Computed values

| formula | system | method | remark | log10 of the reactive sticking coefficient at 300 °C, neglecting site blocking by the layer |
|---|---|---|---|---|
| dissociation of adsorbed CH3OH into adsorbed CH2OH and H on C6H6-precovered Mo(321) (1.2 C6H6 per nm²) | A = 1.67 nm² | harmonic transition-state theory on rev-vdW-DF2 | this method missed its lab check on clean surfaces' barriers; any barrier to entering the layer is left out | -0.4 |